DFT results

formula & space group & case & theory & surface energy γ [J m⁻²] \\
\hline
Nb₂Rh(100) surface & I4/mcm, No. 140 & slab thickness = 12.4 Å & SevenNet-0 (machine-learned potential) & 2.2 \\